Formula; Case; Method; Remark; Result
alpha-cristobalite SiO2 (101) surface, single silanol coverage 4.9 /nm²; "reaction O-Ta(NMe2)4* + O3 → O-Ta(NMe2)3(NMeCH2-OOOH)* (oxidant's insertion; following O-H* + Ta(NMe2)5 → O-Ta(NMe2)4* + HNMe2; the grafted Ta is bonded to one O of the surface), 1.63 nm² cell"; ωB97M-V//r²SCAN+rVV10; "not checked against measurements; a higher saddle may lie on the way; a spin crossing wasn't calculated; an electron probably moves on adsorption; one determinant describes ozone poorly; the surface has already gained unpaired spins"; activation energy from the adsorbed state 0.69 eV
Ge(110) whose top-layer Ge atoms each carry one F; "etch step (*Ge)GeF3 + H(g) → *Ge• + GeHF3(g) (H• breaking the last Ge-Ge back bond; once the site has reacted with 2 F2), 1.36 nm² cell"; rev-vdW-DF2//r²SCAN+rVV10; "r2SCAN+rVV10 missed its lab check on barriers; a barrierless path may exist; semilocal DFT tends to lower or remove radicals' barriers"; "activation energy from the adsorbed state 0.21 eV; transition state energy with respect to the separated reactants 0.16 eV"
slab of Si(110) whose top-layer atoms are each capped with one H; "etch step (*Si)(*SiH)SiH2 → the surface without it + SiH2(g) (SiH2 leaving; once the site has reacted with 1 H2), 1.25 nm² cell"; HSE06-D3(BJ)//r²SCAN+rVV10; "r2SCAN+rVV10 missed its lab check on barriers; no saddle was found"; ΔE‡ 3.55 eV
clean GaAs(001)-c(4×4)β surface; reaction As(CH3)3(g) → As(CH3)2* + CH3* (dissociative adsorption) at the two atoms of one dimer (bare As and bare As), the dimer is the middle one of its block, 1.28 nm² cell; r²SCAN+rVV10; "this method missed its lab check on barriers; the saddle covers only part of the step; the saddle may be that of another motion"; "activation energy from the adsorbed state 2.63 eV; E_TS relative to separated reactants 2.07 eV"
β-Si3N4 (0001) surface with NH2 and NH densities of 6.0 and 6.0 nm⁻², respectively; "reaction N-HfCl3* + N2H4 → N-HfCl2(NHNH2)* + HCl (co-reactant's ligand exchange; following N-H* + HfCl4 → N-HfCl3* + HCl; the grafted Hf is bonded to one N and three NH2 of the surface), 1.50 nm² cell"; rev-vdW-DF2//r²SCAN+rVV10; "r2SCAN+rVV10 missed its lab check on barriers; a higher saddle may lie on the way"; ΔE‡ (largest minimum-to-saddle-point energy rise) 1.12 eV